DFT results

Crystal, Space group, System, Theory, Remark, Electrical resistivity in the T → 0 limit [micro-ohm cm], ρ_res/c (c = defect concentration) [μΩ cm per % of sites]
cubic wolfram, No. 229, "random distribution of Ag on the W sublattice, concentration of 12.0 per 100 host sites, no thermal vibrations, isotropic average", LDA + Kubo-Greenwood on PBEsol geometries, "spin-orbit coupling, which is left out, would probably raise it", 71.2, 5.9
NiSi, Pnma, "randomly placed F atoms on Si sites, 12.0 per 100 lattice sites, or 24% of the Si sites, atoms at rest, averaged over directions", r2SCAN + Kubo-Greenwood on PBEsol geometries, "the lattice partly rebuilt itself on relaxing; a cell changed shape, which a film might not allow; not fully relaxed", 217, 18